Computed values

DFT (PBEsol) predicts that Ru2Pt [Immm] has a D(E) averaged from about 0.2 eV below to about 0.2 eV above EF of 0.819 states/eV per atom and an average Fermi velocity of 4.846 10⁵ m/s.
PBE+D3(BJ) predicts that Ga4As3Bi [No. 25] (ε_biax = -0.75% in the (001) plane) has a D(E) averaged from about 0.2 eV below to about 0.2 eV above EF of 0.017 states/eV per atom.
DFT (PBE) predicts that MoRu [No. 187] (fixed RuIr cell) has a D(E) averaged from about 0.2 eV below to about 0.2 eV above EF of 0.874 states/eV per atom and an average Fermi velocity of 5.319 10⁵ m/s.
rSCAN predicts that HfMoN2 [P-6m2] has a D(E) averaged from about 0.2 eV below to about 0.2 eV above EF of 0.236 states/eV per atom and an average Fermi velocity of 2.350 10⁵ m/s.
revPBE+D3(BJ) gives B2 MgAu (+1.2% axial strain in the [001] direction) a D(E) averaged from about 0.2 eV below to about 0.2 eV above EF of 0.275 states/eV per atom, an average Fermi velocity of 13.47 10⁵ m/s, an E_strain of 0.050 meV/atom and a uniaxial stress (tension positive) of 0.376 GPa.
rSCAN gives Ni2PdPtGe4 [No. 6] (remark: doubtful: the average over energy may be far from the value at the Fermi level itself, and can even change the other way) a D(E) averaged from about 0.2 eV below to about 0.2 eV above EF of 0.328 states/eV per atom.
DFT (PBEsol) predicts that a sheet of GeSSe (fixed TiSSe cell) has a D(E) averaged from about 0.2 eV below to about 0.2 eV above EF of 0.300 states/eV per atom.
optB88-vdW gives Co3Ge2 [No. 187] a D(E) averaged from about 0.2 eV below to about 0.2 eV above EF of 0.883 states/eV per atom, an electron spin polarization in an energy window around EF of -26.48 % and a largest atomic spin magnetic moment of 0.752 μ_B.
RPBE predicts that ordered RuGe0.25Si0.75 [No. 6] (fixed Pt4GeSi3 cell) has a D(E) averaged from about 0.2 eV below to about 0.2 eV above EF of 1.017 states/eV per atom.
r2SCAN+SOC predicts that NiSrOTe [No. 63] (external pressure of 6 GPa) (remark: doubtful: the average over energy may be far from the value at the Fermi level itself, and can even change the other way) has a D(E) averaged from about 0.2 eV below to about 0.2 eV above EF of 0.275 states/eV per atom.
r2SCAN+D3(BJ) predicts that Pt2ThGe2 [No. 129] (ε_biax = +2% in the (001) plane) has a D(E) averaged from about 0.2 eV below to about 0.2 eV above EF of 0.370 states/eV per atom and a direction-averaged in-plane stress σip (positive for tension) of 3.334 GPa.
DFT (PBEsol) predicts that Ti2NbC2N [I4mm] (on the lattice of Ti2VC2N) has a D(E) averaged from about 0.2 eV below to about 0.2 eV above EF of 0.316 states/eV per atom.
DFT-LDA gives Co6WTa [No. 123] a D(E) averaged from about 0.2 eV below to about 0.2 eV above EF of 0.929 states/eV per atom and a largest atomic spin magnetic moment of 0.000 μ_B.
DFT-LDA gives copper stannate [No. 148] a D(E) averaged from about 0.2 eV below to about 0.2 eV above EF of 0.523 states/eV per atom, an electron spin polarization in an energy window around EF of -99.96 % and a largest atomic spin magnetic moment of 0.604 μ_B.
DFT (PBE) gives Al2Ni2Co [No. 44] a D(E) averaged from about 0.2 eV below to about 0.2 eV above EF of 0.958 states/eV per atom.
DFT (PBE) gives Mn2La2O3Se2 [No. 139] (nonmagnetic calculation) a D(E) averaged from about 0.2 eV below to about 0.2 eV above EF of 0.925 states/eV per atom.
DFT-LDA gives ordered Hf0.6Zr0.4N [No. 139] (+4.5% [100]/[001] shear strain) a D(E) averaged from about 0.2 eV below to about 0.2 eV above EF of 0.306 states/eV per atom, an E_strain of 9.459 meV/atom and a shear stress of 5.975 GPa.
DFT (PBEsol) predicts that TiSi2-type titanium digermanide (+1.5% [010] uniaxial strain, lateral dimensions fixed) has a D(E) averaged from about 0.2 eV below to about 0.2 eV above EF of 0.363 states/eV per atom, an E_strain of 2.614 meV/atom and a uniaxial stress (tension positive) of 3.708 GPa.
DFT-LDA predicts that a sheet of MoWTaS6 has a D(E) averaged from about 0.2 eV below to about 0.2 eV above EF of 0.345 states/eV per atom.
LDA (VWN) gives MnP-type CrP [Pnma] a D(E) averaged from about 0.2 eV below to about 0.2 eV above EF of 0.826 states/eV per atom.
DFT (PBE) predicts that VNiAs2 [No. 31] (+0.8% axial strain in the [100] direction) has a D(E) averaged from about 0.2 eV below to about 0.2 eV above EF of 0.504 states/eV per atom, an electron spin polarization in an energy window around EF of -51.63 % and a largest atomic spin magnetic moment of 1.018 μ_B.
BLYP predicts that CuRu [No. 187] has a D(E) averaged from about 0.2 eV below to about 0.2 eV above EF of 1.410 states/eV per atom and an average Fermi velocity of 3.310 10⁵ m/s.
PBEsol+U gives SeMoO6 [No. 123] (fixed WMoO6 cell) a D(E) averaged from about 0.2 eV below to about 0.2 eV above EF of 0.546 states/eV per atom.
rVV10 predicts that B2NP [P-3m1] (at 3 GPa) has a D(E) averaged from about 0.2 eV below to about 0.2 eV above EF of 0.097 states/eV per atom.